Calculated properties

compound	space group	system	method	result
infinite-layer CuO2Sr	-	(001) biaxial strain, ε = +0.8%	DFT-PBEsol	frequency of the lowest Γ-point optical mode (negative values denote imaginary frequencies) 145.0 cm⁻¹
CsF6NaSe	P312	-	DFT-PBEsol	frequency of the lowest Γ-point optical mode (negative values denote imaginary frequencies) 48.44 cm⁻¹; relative permittivity εr (electronic contribution, averaged over directions) 2.145; directionally averaged long-wavelength refractive index 1.464; birefringence (ne − no) -0.003